Calculated properties

We ran r2SCAN on Zr5SnSi2 (I4/mcm, no. 140) and found that its intensity reflection coefficient at 450 nm is 44 %, its intensity reflection coefficient at 550 nm is 47 %, its intensity reflection coefficient at 633 nm is 48 % and its intensity reflection coefficient at 650 nm is 48 %.
When TiCuZn (P-6m2, no. 187) is calculated with r2SCAN, the intensity reflection coefficient at 450 nm is 57 %, the intensity reflection coefficient at 550 nm is 64 %, the intensity reflection coefficient at 633 nm is 64 % and the intensity reflection coefficient at 650 nm is 65 %.
We ran r2SCAN on Co2PtS4 (Fd-3m, no. 227) and found that its intensity reflection coefficient at 450 nm is 51 %, its intensity reflection coefficient at 550 nm is 50 %, its intensity reflection coefficient at 633 nm is 50 % and its intensity reflection coefficient at 650 nm is 50 %.
When Pd6CuTe (C2/m) is calculated with r2SCAN, the intensity reflection coefficient at 450 nm is 55 %, the intensity reflection coefficient at 550 nm is 62 %, the intensity reflection coefficient at 633 nm is 65 % and the intensity reflection coefficient at 650 nm is 65 %.
We ran r2SCAN on Ti8C4Bi (C2/m) and found that its intensity reflection coefficient at 450 nm is 43 %, its intensity reflection coefficient at 550 nm is 41 %, its intensity reflection coefficient at 633 nm is 47 % and its intensity reflection coefficient at 650 nm is 47 %.
When MoRh6Zn (P4/mmm, no. 123) is calculated with r2SCAN, the intensity reflection coefficient at 450 nm is 72 %, the intensity reflection coefficient at 550 nm is 74 %, the intensity reflection coefficient at 633 nm is 71 % and the intensity reflection coefficient at 650 nm is 70 %.
When Y2PdS (Cmcm) is calculated with r2SCAN, the intensity reflection coefficient at 450 nm is 28 %, the intensity reflection coefficient at 550 nm is 46 %, the intensity reflection coefficient at 633 nm is 47 % and the intensity reflection coefficient at 650 nm is 47 %.
We ran r2SCAN on Sc4SeS3 (P63/mmc, no. 194) and found that its intensity reflection coefficient at 450 nm is 18 %, its intensity reflection coefficient at 550 nm is 64 %, its intensity reflection coefficient at 633 nm is 77 % and its intensity reflection coefficient at 650 nm is 78 %.
When Y4N3 (R-3m, no. 166) is calculated with r2SCAN+rVV10, the intensity reflection coefficient at 450 nm is 11 %, the intensity reflection coefficient at 550 nm is 18 %, the intensity reflection coefficient at 633 nm is 37 % and the intensity reflection coefficient at 650 nm is 40 %.
We ran r2SCAN+U on Sr2FeHfO6 (Fm-3m, no. 225) and found that its intensity reflection coefficient at 450 nm is 11 %, its intensity reflection coefficient at 550 nm is 6 %, its intensity reflection coefficient at 633 nm is 6 % and its intensity reflection coefficient at 650 nm is 6 %.
We ran r2SCAN on La3Rh7Pt2 (R-3m) and found that its intensity reflection coefficient at 450 nm is 57 %, its intensity reflection coefficient at 550 nm is 60 %, its intensity reflection coefficient at 633 nm is 64 % and its intensity reflection coefficient at 650 nm is 64 %.
When Pt2CuAu (R-3m, no. 166) is calculated with r2SCAN, the intensity reflection coefficient at 450 nm is 60 %, the intensity reflection coefficient at 550 nm is 66 %, the intensity reflection coefficient at 633 nm is 69 % and the intensity reflection coefficient at 650 nm is 69 %.
When Sc3SiC (Pm-3m, no. 221) is calculated with r2SCAN, the intensity reflection coefficient at 450 nm is 41 %, the intensity reflection coefficient at 550 nm is 44 %, the intensity reflection coefficient at 633 nm is 45 % and the intensity reflection coefficient at 650 nm is 45 %.
When Pt2Sn (Pnma, no. 62) is calculated with r2SCAN, the intensity reflection coefficient at 450 nm is 50 %, the intensity reflection coefficient at 550 nm is 50 %, the intensity reflection coefficient at 633 nm is 54 % and the intensity reflection coefficient at 650 nm is 56 %.
When MgPd12Al3 (P4/mmm) is calculated with r2SCAN, the intensity reflection coefficient at 450 nm is 61 %, the intensity reflection coefficient at 550 nm is 64 %, the intensity reflection coefficient at 633 nm is 61 % and the intensity reflection coefficient at 650 nm is 60 %.
When La2PdCu3Sn4 (P-4m2, no. 115) is calculated with r2SCAN, the intensity reflection coefficient at 450 nm is 47 %, the intensity reflection coefficient at 550 nm is 53 %, the intensity reflection coefficient at 633 nm is 55 % and the intensity reflection coefficient at 650 nm is 55 %.